Simulation summary

1. KGaTe2 (I-42d): HSE atomic volume 36.9 Å3/atom
2. Pd3In (Pm-3m), under uniaxial strain of +2% in the [001] direction, other dimensions fixed: PET-OMAD-S (machine-learned potential) (remark: without LO-TO splitting) top zone-centre optical mode 193 cm-1
3. silver tungsten sulfide (I-42m), +1% [100] uniaxial strain: DD-RSH-CAM calculated energy band gap 2.55 eV
4. CsRb2As (Fm-3m): GGA-PBEsol C44 10.83 GPa, ν_H 0.283, longitudinal sound speed in the polycrystalline material 2.384 km/s, transverse acoustic velocity v_T in polycrystalline form 1.312 km/s, θ_D from the mean sound velocity 129.7 K
5. SrMgAu2Zn2 (P-3m1): LDA (remark: doubtful: it includes the strain energy of another functional's geometry) ΔH_f -0.52 eV/atom
6. ZrPtPdIn (Imm2): GAM atomic volume 18.6 Å3/atom
7. Zr4AgAl3 (I4/mmm): GGA-PBEsol ΔH_f -0.37 eV/atom
8. chalcopyrite zinc silicon nitride, +3% biaxial strain parallel to (110), zero out-of-plane strain: HSE calculated min. direct gap 4.463 eV, E_strain 28.41 meV/atom, direction-averaged in-plane stress σ_ip (positive for tension) 13.88 GPa
9. WMoSSe3 (P3m1): r2SCAN+D3(BJ) crystal density 7.668 g/cm3, average nearest-neighbor distance 2.487 Å, a 3.266 Å, cell parameter along the c axis 12.87 Å, W-site bond length averaged over the 6 nearest neighbours 2.522 Å
10. TaNb5As2P4 (Imm2), -3% biaxial strain parallel to (001), zero out-of-plane strain: GGA-PBEsol lowest zone-center optical phonon frequency (negative if imaginary) 61.60 cm-1
11. ZrWB4 (Immm): r²SCAN incompressibility 288 GPa
12. zinc sulphide (R3m), (0001) in-plane biaxial strain of +4.5%: PET-OMAD-S (machine-learned potential) E_strain 34.88 meV/atom, direction-averaged in-plane stress σ_ip (positive for tension) 6.066 GPa